Simulation summary

Si channel with an a-La$_{0.6}$Zr$_{0.4}$O$_{1.7}$ dielectric by r2SCAN meta-GGA (remark: a learned potential made the glass; this method failed its lab check) -> insulator density 5.717 g/cm³, insulator's optical permittivity 4.247
GaN channel with an a-GaO$_{1.09}$N$_{0.27}$ dielectric by r2SCAN meta-GGA (remark: a learned potential made the glass) -> insulator density 5.069 g/cm³, insulator's optical permittivity 3.848
GaN channel with an a-Sn$_{0.8}$Ga$_{0.2}$O$_{1.9}$ dielectric by r2SCAN meta-GGA (remark: a learned potential made the glass) -> insulator density 5.925 g/cm³, insulator's optical permittivity 3.996
single-layer MoSe$_2$ channel with an a-Si$_{0.8}$P$_{0.2}$O$_{2.1}$ dielectric by r2SCAN meta-GGA (remark: a learned potential made the glass; this method failed its lab check) -> insulator density 2.182 g/cm³, insulator's optical permittivity 2.102
amorphous Hf0.7Nb0.3O2.15 on monolayer WS2 by r2SCAN meta-GGA (remark: a learned potential made the glass; this method failed its lab check) -> insulator density 6.939 g/cm³, insulator's optical permittivity 4.020
single-layer MoSe$_2$ channel with an a-Al$_2$Si$_2$O$_7$ dielectric by r2SCAN meta-GGA (remark: a learned potential made the glass; this method failed its lab check) -> insulator density 2.375 g/cm³, insulator's optical permittivity 2.264
single-layer WS$_2$ channel with an a-Al$_{0.6}$Si$_{0.4}$O$_{1.7}$ dielectric by r2SCAN meta-GGA (remark: a learned potential made the glass; this method failed its lab check) -> insulator density 2.423 g/cm³, insulator's optical permittivity 2.313
amorphous Ho0.6Al0.4O1.5 on 3C-SiC by r2SCAN meta-GGA (remark: a learned potential made the glass; this method failed its lab check) -> insulator density 6.578 g/cm³, insulator's optical permittivity 3.367
GaP channel with an a-Zr$_{0.7}$Ti$_{0.3}$O$_2$ dielectric by r2SCAN meta-GGA (remark: a learned potential made the glass; this method failed its lab check) -> insulator density 4.862 g/cm³, insulator's optical permittivity 4.776
amorphous Ga0.7Al0.3O0.91N0.39 on GaN by r2SCAN meta-GGA (remark: a learned potential made the glass) -> insulator density 4.354 g/cm³, insulator's optical permittivity 3.666
Si channel with an a-Hf$_{0.8}$B$_{0.2}$O$_{1.9}$ dielectric by r2SCAN meta-GGA (remark: a learned potential made the glass; this method failed its lab check) -> insulator density 7.799 g/cm³, insulator's optical permittivity 3.772
GaAs channel with an a-Si$_{0.7}$Y$_{0.3}$O$_{1.85}$ dielectric by r2SCAN meta-GGA (remark: a learned potential made the glass; this method failed its lab check) -> insulator density 3.134 g/cm³, insulator's optical permittivity 2.604
4H-SiC channel with an a-Si$_{0.8}$Zn$_{0.2}$O$_{1.8}$ dielectric by r2SCAN meta-GGA (remark: a learned potential made the glass) -> insulator density 2.580 g/cm³, insulator's optical permittivity 2.263
GaN channel with an a-Si$_{0.7}$La$_{0.3}$O$_{1.85}$ dielectric by r2SCAN meta-GGA (remark: a learned potential made the glass) -> insulator density 3.564 g/cm³, insulator's optical permittivity 2.716
amorphous Zr0.7Nb0.3O2.15 on SiGe3 by r2SCAN meta-GGA (remark: a learned potential made the glass; this method failed its lab check) -> insulator density 4.840 g/cm³, insulator's optical permittivity 4.393
GaN channel with an a-Mg$_{0.5}$Sr$_{0.5}$O$_{0.61}$N$_{0.26}$ dielectric by r2SCAN meta-GGA (remark: a learned potential made the glass) -> insulator density 3.697 g/cm³
single-layer WSe$_2$ channel with an a-Y$_2$O$_3$ dielectric by r2SCAN meta-GGA (remark: a learned potential made the glass; this method failed its lab check) -> insulator density 4.997 g/cm³, insulator's optical permittivity 3.810
InP channel with an a-P$_{0.7}$Sn$_{0.3}$O$_{2.35}$ dielectric by r2SCAN meta-GGA (remark: a learned potential made the glass; this method failed its lab check) -> insulator density 2.742 g/cm³, insulator's optical permittivity 2.208
amorphous Mg0.8Ti0.2O0.87N0.22 on GaN by r2SCAN meta-GGA (remark: a learned potential made the glass) -> insulator density 3.144 g/cm³, insulator's optical permittivity 3.673
amorphous La0.9Al0.1O1.5 on 3C-SiC by r2SCAN meta-GGA (remark: a learned potential made the glass; this method failed its lab check) -> insulator density 5.835 g/cm³, insulator's optical permittivity 4.055
amorphous La0.8Dy0.2O1.5 on 4H-SiC by r2SCAN meta-GGA (remark: a learned potential made the glass) -> insulator density 6.527 g/cm³, insulator's optical permittivity 4.232
4H-SiC channel with an a-Ta$_{0.8}$Sc$_{0.2}$O$_{1.97}$N$_{0.22}$ dielectric by r2SCAN meta-GGA (remark: a learned potential made the glass) -> insulator density 6.747 g/cm³, insulator's optical permittivity 4.336
GaN channel with an a-Si$_{0.9}$Ba$_{0.1}$O$_{1.63}$N$_{0.18}$ dielectric by r2SCAN meta-GGA (remark: a learned potential made the glass) -> insulator density 2.683 g/cm³, insulator's optical permittivity 2.407
4H-SiC channel with an a-Dy$_{0.8}$Hf$_{0.2}$O$_{1.6}$ dielectric by r2SCAN meta-GGA (remark: a learned potential made the glass) -> insulator density 8.537 g/cm³, insulator's optical permittivity 3.921
InGaAs$_2$ channel with an a-Ba$_{0.6}$La$_{0.4}$O$_{1.2}$ dielectric by r2SCAN meta-GGA (remark: a learned potential made the glass; this method failed its lab check) -> insulator density 5.154 g/cm³, insulator's optical permittivity 3.582
InAs channel with an a-Zr$_{0.6}$Sc$_{0.4}$O$_{1.8}$ dielectric by r2SCAN meta-GGA (remark: a learned potential made the glass; this method failed its lab check) -> insulator density 4.486 g/cm³, insulator's optical permittivity 4.206
InAlAs$_2$ channel with an a-Si$_3$N$_4$ dielectric by r2SCAN meta-GGA (remark: a learned potential made the glass; this method failed its lab check) -> insulator density 2.773 g/cm³, insulator's optical permittivity 3.871
SiGe$_3$ channel with an a-Si$_{0.7}$Ti$_{0.3}$O$_2$ dielectric by r2SCAN meta-GGA (remark: a learned potential made the glass; this method failed its lab check) -> insulator density 2.359 g/cm³, insulator's optical permittivity 2.533
Ge channel with an a-Lu$_{0.9}$Si$_{0.1}$O$_{1.55}$ dielectric by r2SCAN meta-GGA (remark: a learned potential made the glass; this method failed its lab check) -> insulator density 8.596 g/cm³, insulator's optical permittivity 3.506
GaN channel with an a-Er$_{0.8}$Ba$_{0.2}$O$_{0.85}$N$_{0.37}$ dielectric by r2SCAN meta-GGA (remark: a learned potential made the glass) -> insulator density 7.707 g/cm³, insulator's optical permittivity 4.360
amorphous Zr0.9Ti0.1O2 on Si by r2SCAN meta-GGA (remark: a learned potential made the glass; this method failed its lab check) -> insulator density 5.157 g/cm³, insulator's optical permittivity 4.598
4H-SiC channel with an a-Ge$_{0.8}$B$_{0.2}$O$_{1.9}$ dielectric by r2SCAN meta-GGA (remark: a learned potential made the glass) -> insulator density 3.270 g/cm³, insulator's optical permittivity 2.429